r²SCAN+rVV10 gives Cmcm TaB(010) on Pmc21 InGaN2(010) [wurtzite (10-10)] a shortest interatomic distance across the interface of 2.00 Å and an interface dipole of -0.13 eV.
r²SCAN+rVV10 with HSE06 band edges predicts that cubic Cs(100) on a cubic LaP(100) substrate (remark: this method failed a lab check: a barrier's change between two metals on one substrate) has a Φ_Bn of -0.46 eV and a Φ_Bp of 0.53 eV.
r²SCAN+rVV10 gives Cu(111) on TiO2(001) (anatase structure) (remark: this method failed a lab check: a work of adhesion's change between two substrates) an ideal work of separation of 1.11 J/m2, a work of adhesion (lesser of the work of separation and twice the metal surface energy) of 1.11 J/m2 and a wetting angle of 114 degrees.
r2SCAN gives Hf3Ni on amorphous SiO2 (remark: a learned potential made the glass) a Φ_m,eff of 3.659 eV, an electrode work function (WF) after interface cleavage of 3.488 eV and an unrelaxed work of adhesion of 3.098 J/m2.
r²SCAN with HSE06 band edges predicts that ScGa on AlGaN2(10-10) (remark: this method failed its lab check) has a Φ_Bn of 1.59 eV and a Φ_Bp of 2.59 eV.
r2SCAN predicts that a HfRh₃/ZnSe(001) Schottky junction has an interface energy E_int of 0.48 J/m2.
r²SCAN+rVV10 with HSE06 band edges predicts that the 1L ZrSe₃/Cu₃Au(111) interface (remark: the sheet didn't stay whole; this method failed a lab check: a barrier's change between two contacts, against spectra) has a Φ_Bn of 0.218 eV and a Φ_Bp of 1.005 eV.
HSE06 predicts that NiSi(212)/Si(001) interface with C substituted for Si (sheet concentration of 1.69×10¹⁴ atoms/cm²) (remark: another sort of site lies lower; an idealized interface; the same calculation in r2SCAN failed its lab check) has a Schottky barrier height for electrons of 0.74 eV and a hole barrier height of 0.41 eV.